DFT results

SrMg6Al2 (P4/mmm) by WC → volume per atom 24.1 Å^3/atom
GaAl3As4 (I-42m), neutral As vacancy, 32-atom cell by r2SCAN (remark: doubtful) → net magnetic moment of the simulation cell (spin only) 0.999 Bohr magnetons, highest spin magnetic moment among all atomic sites 0.147 Bohr magnetons
CaAu2AgZn2 (P-3m1), (11-20) surface, 8.9 Å film by SG4 (remark: doubtful: it includes the strain energy of another functional's geometry) → γ_surf 1.07 J/m2
cubic Ga₄As₃N (#221) by HSE06 (remark: doubtful: it includes the strain energy of another functional's geometry) → mixing energy relative to GaN and GaAs in the Fm3̄m structure 397.1 meV per atom